DFT results

GGA-PBEsol gives CdZnTe₂ (P4/mmm) a bulk modulus B of 60 GPa. MACE-MPA-0 (machine-learned potential) predicts that L12 trinickel aluminide has a bulk modulus B of 160 GPa. Measurements on it find a bulk modulus of 174.3 GPa (γ'). r²SCAN gives WAu7 (Fm-3m) a bulk modulus B of 174 GPa. r2SCAN+D3(BJ) gives HfSnS3Se (Pm) a bulk modulus B of 35 GPa.